tetragonal Sr₂CoOsO₆(100) surface, film 11.0 angstroms in thickness by r2SCAN (remark: doubtful) => work function 4.65 eV
ScZrN₂(110) surface [P4/mmm], film 11.3 angstroms in thickness by HSE06 (remark: doubtful) => work function 1.86 eV